Computed values

According to HSE06, Ge4SeTe3 in Pm, No. 6 (under an applied pressure of 4 GPa) has a longest Ge bond length in the first coordination shell of 3.229 Å and a relative volume variation of -8.795 %.

At the r²SCAN level, La4Ir3Ge in Pmm2, No. 25 shows a longest Ge bond length in the first coordination shell of 2.597 Å.

According to HSE06, Si5Ge4Sn in Imm2, No. 44 (under an applied pressure of 2 GPa) has a longest Ge bond length in the first coordination shell of 2.559 Å and a relative volume variation of -2.329 %.

At the r²SCAN level, FeB-type ZrGe (-2.25% biaxial strain parallel to (001)) shows a longest Ge bond length in the first coordination shell of 3.016 Å and a strain perpendicular to the (001) plane of 1.294 %.

According to r²SCAN, CaIrO3-type MgGeO3 (+2% biaxial strain parallel to (100)) has a longest Ge bond length in the first coordination shell of 1.940 Å and a strain perpendicular to the (100) plane of -0.386 %.

According to r²SCAN, Y2CuGe6 in Amm2 (+1% uniaxial strain along [010]) has a longest Ge bond length in the first coordination shell of 2.525 Å and a mean transverse strain ε_trans of -0.218 %.

According to r²SCAN, Sc4Mn2Fe2Si3Ge in Pm, No. 6 (+3% biaxial strain parallel to (010)) has a longest Ge bond length in the first coordination shell of 2.814 Å and a strain perpendicular to the (010) plane of -3.434 %.